CdPb2S3 (space group P2_1/m); DD-r2SCANH with spin-orbit coupling; theoretical bandgap energy: 1.31 eV
Ta4Se9Br4 (space group P4/nmm); a learned potential, on a structure that the potential relaxed and DFT didn't; volume after relaxation with a machine-learning interatomic potential instead of DFT: 27.04 Å3/atom; ΔE_f with both energy and relaxation from an ML potential instead of DFT: -0.743 eV per atom; energy relative to competing phases from a machine-learning potential, on a geometry optimized with the potential but not with DFT: 120 meV atom⁻¹
YMnBi2 (space group P-3m1); r2SCAN meta-GGA; net spin moment: 1.02 μB per atom
V3NiO (space group Cmcm), (010) surface; r2SCAN meta-GGA; γ_surf: 2.01 J m-2
Bi3Ge3O11 (space group Pn-3); r2SCAN meta-GGA; ρ: 8.89 g/cm3; signed distance to the hull of all other phases (positive above): 56 meV atom⁻¹; cohesion energy: 4.45 eV per atom; density of states at the Fermi level: 0.25 per eV per atom
ordered Na0.5Li0.5ScTe2 (space group R-3m); r2SCAN+rVV10; net spin moment: 0.00 μB per atom
Hf3Pt2CuInSn2 (space group P3m1), (10-12) surface; r2SCAN meta-GGA (remark: may be polar); γ_surf: 1.95 J m-2
MoTa3S6 (space group P6_3/mcm); r2SCAN+rVV10; heat of formation: -1.16 eV per atom
Be2SnSiP4 (space group I-4); r2SCAN meta-GGA; theoretical bandgap energy: 1.17 eV
Ga6IrLi2As7 (space group C2); r2SCAN+rVV10; modulus of rigidity (G): 26 GPa; tensile modulus: 69 GPa
LiSrLa3ZnSb2O12 (space group P21); r2SCAN meta-GGA; heat of formation: -2.71 eV per atom
Mg11Al2O2(NH)2(CN2)9Cl2 (space group P-3m1); HSE06 hybrid DFT; theoretical smallest direct band-gap energy E_g,dir: 0.88 eV